First-principles data

Crystal	Case	Theory	Remark	Lowest principal elastic dipole moment at charge 0 (positive sign: defect expands the lattice) [eV]	Intermediate principal elastic dipole component, charge 0 (sign convention: positive = expansive) [eV]	Largest principal value of the elastic dipole tensor in charge state 0 (positive for lattice expansion) [eV]
4H-silicon carbide	interstitial W, in its lowest form at each charge	HSE	not checked against measurements	6.1	28.8	28.8